DFT results

1. tetragonal ZrTi2InB (P4/mmm): r²SCAN Fermi-level density of states 0.27 per eV per atom
2. hexagonal La6AuTe2 (P-62m): r2SCAN+rVV10 Fermi-level density of states 0.84 per eV per atom
3. orthorhombic Sr3Pd2Au3 (Cmcm): r²SCAN Fermi-level density of states 0.33 per eV per atom
4. orthorhombic Ti5Bi (Cmmm): r²SCAN Fermi-level density of states 0.84 per eV per atom
5. orthorhombic LaYNiIr (Amm2): r²SCAN Fermi-level density of states 0.59 per eV per atom
6. Ba2HfTiSe6 (R-3m): r2SCAN+rVV10 Fermi-level density of states 0.038 per eV per atom
7. tetragonal FePd3Pt12 (P4/mmm): r²SCAN Fermi-level density of states 1.23 per eV per atom
8. orthorhombic PdSn3 (Cmce): r²SCAN Fermi-level density of states 0.38 per eV per atom
9. tetragonal Ba2Ca2Mg (I4/mmm): r²SCAN Fermi-level density of states 0.83 per eV per atom
10. tetragonal BaSr2CaAu (P4/mmm): r²SCAN Fermi-level density of states 0.88 per eV per atom
11. monoclinic Ru2Zn6Ge (C2/m): r²SCAN Fermi-level density of states 0.39 per eV per atom
12. La5Ir2Au2 (Cmce): r²SCAN Fermi-level density of states 0.97 per eV per atom
13. rhombohedral Ca2Pd3Au (R-3m): r²SCAN Fermi-level density of states 0.39 per eV per atom
14. Hf3IrC (Cmcm): r²SCAN Fermi-level density of states 0.75 per eV per atom
15. tetragonal Mg4NiCu3 (P4/mmm): r²SCAN Fermi-level density of states 0.34 per eV per atom
16. tetragonal NiPdZn6 (P4/mmm): r²SCAN Fermi-level density of states 0.31 per eV per atom
17. monoclinic Pd7Cu2Zn2 (C2/m): r²SCAN Fermi-level density of states 0.40 per eV per atom
18. Mn5Fe2 (C2/c): r²SCAN Fermi-level density of states 0.54 per eV per atom
19. hexagonal TaMoSe4 (P-6m2): r2SCAN+rVV10 Fermi-level density of states 0.25 per eV per atom
20. orthorhombic Pd2Cu5Zn (Pbam): r²SCAN Fermi-level density of states 0.22 per eV per atom
21. Ca2MgRh4As3 (P-4m2): r²SCAN Fermi-level density of states 0.59 per eV per atom
22. rhombohedral BaCaMg17 (R3m): r²SCAN Fermi-level density of states 0.48 per eV per atom
23. rhombohedral Fr2BaZn3F12 (R-3m): r²SCAN Fermi-level density of states 0.24 per eV per atom
24. monoclinic Hf2V4Zn3C3 (C2/c): r²SCAN Fermi-level density of states 0.43 per eV per atom